We ran SevenNet-0 (machine-learned potential) on PbFe2ZrO6 (R32) (remark: without LO-TO splitting) and found that its highest zone-center phonon is 665 cm-1.